Q: What does RPBE give for a silicon dangling bond back-bonded to three carbon atoms near the interface of SiO2 with the (11-20) face of 4H-SiC (0.8 Å into the 4H-SiC from interface 1, total charge 0, reaction: Si-H + H′2 → Si-H′ + HH′) (remark: one path at one site in one model; an end point may not be fully relaxed; the same calculation in HSE06 missed its lab check)?
A: The energy of the initial state relative to the neutral passivated site alone and H2 in the gas is 0.32 eV and the energy of the transition state relative to the neutral passivated site alone and H2 in the gas is 2.91 eV.